First-principles data

We ran PBEsol on VFe2Ga [Fm-3m, cubic] and found that its density of states within about 0.2 eV of the Fermi level is 0.145 states/eV per atom and its mean Fermi velocity is 2.117 10⁵ m/s. We ran r2SCAN on CMo2 [P-3m1] (+0.75% biaxial strain in the (10-10) plane) and found that its density of states within about 0.2 eV of the Fermi level is 0.478 states/eV per atom, its mean Fermi velocity is 6.389 10⁵ m/s, its energy relative to the unstrained cell is 2.489 meV/atom and its mean in-plane stress, positive in tension is 4.194 GPa. When LaNi2Si [Pmmn, orthorhombic] is calculated with HSE06, the density of states within about 0.2 eV of the Fermi level is 0.673 states/eV per atom. We ran TPSS on YScCuAg [P4mm, tetragonal] and found that its density of states within about 0.2 eV of the Fermi level is 0.742 states/eV per atom and its mean Fermi velocity is 3.834 10⁵ m/s. When CoCN2 [P63/mmc] is calculated with r2SCAN+rVV10, the density of states within about 0.2 eV of the Fermi level is 0.329 states/eV per atom. When Zr5Ru [Cmmm, orthorhombic] (cell parameters taken from Nb5Ru) is calculated with HISS, the density of states within about 0.2 eV of the Fermi level is 0.705 states/eV per atom. When LaRh2Si2N [I4/mmm, tetragonal] (biaxial ε∥ = +3%, (100) plane) is calculated with r2SCAN, the density of states within about 0.2 eV of the Fermi level is 0.375 states/eV per atom, the energy relative to the unstrained cell is 24.18 meV/atom and the mean in-plane stress, positive in tension is 7.877 GPa. When Ti4AgZn [P4/mmm, tetragonal] is calculated with r2SCAN, the density of states within about 0.2 eV of the Fermi level is 0.637 states/eV per atom, the Drude plasma energy (mean over directions) is 2.922 eV, the Drude plasma energy (in the basal plane) is 2.874 eV, the Drude plasma energy (along c) is 3.016 eV, the resistivity times mean free path, ρλ (mean over directions) is 18.69 10⁻¹⁶ Ω m² and the resistivity times mean free path, ρλ (in the basal plane) is 19.65 10⁻¹⁶ Ω m². We ran r2SCAN on FeCu4S4 [I-42m, tetragonal] (+3% [001] uniaxial strain) and found that its density of states within about 0.2 eV of the Fermi level is 0.333 states/eV per atom, its spin polarisation near the Fermi level is 90.03 %, its largest spin moment on one atom is 3.285 μB, its energy relative to the unstrained cell is 3.095 meV/atom and its uniaxial stress, positive in tension is 1.972 GPa. When PdCuZn [I4mm, tetragonal] is calculated with AM05, the density of states within about 0.2 eV of the Fermi level is 0.336 states/eV per atom and the mean Fermi velocity is 7.328 10⁵ m/s. We ran PBEsol on CsCl-type MgTl and found that its density of states within about 0.2 eV of the Fermi level is 0.384 states/eV per atom, its mean Fermi velocity is 13.17 10⁵ m/s, its shear modulus (Hill average) is 5.25 GPa, its Young's modulus (Hill average) is 15.09 GPa, its elastic constant C11 is 42.37 GPa and its elastic constant C12 is 38.20 GPa. We ran vdW-DF3-opt1 on Ba2Ag [I4/mcm, tetragonal] (cell parameters taken from Ca2Ag) and found that its density of states within about 0.2 eV of the Fermi level is 1.171 states/eV per atom.